Calculated properties

Ti2Si5C7 (space group R3m) by HSE => calculated maximum bandgap in the neighbourhood of the Fermi energy 1.717 eV, calculated HOMO-LUMO energy gap ΔEHL 1.717 eV
NaBGeO4 (space group I-4, #82) by SevenNet-0 (machine-learned potential) => average volume per atom 12 Å^3/atom